| Compound | Symmetry | Method | Volume [A^3/atom] |
|---|---|---|---|
| NbCuSiSb | P2 | r2SCAN+rVV10 | 19 |